Within r²SCAN, the Y 3d XPS peak of yttrium iridium silicide YIrSi (space group Pnma, #62) (reference: yttrium, in space group 194) is found to have an E_B referred to the Fermi level of 155.54 eV, a core-electron binding energy shift (ΔCEBE) of -0.26 eV, an initial-state contribution to the binding energy shift of -0.76 eV and a relaxation contribution to the binding energy shift of 0.51 eV. Within r²SCAN+rVV10, In2SiTe (space group I-42d, #122) (at T = 600 K) is found to have a frequency at which the normalised accumulated lattice thermal conductivity for 100 nm crystallites reaches 50% of 40 1/cm and a frequency at which the normalised accumulated lattice thermal conductivity for 100 nm crystallites reaches 90% of 98 1/cm.